When CuMgP (space group P4/nmm) is calculated with HSE12, the lowest optical phonon at the zone centre (negative if imaginary) is 120.8 cm⁻¹.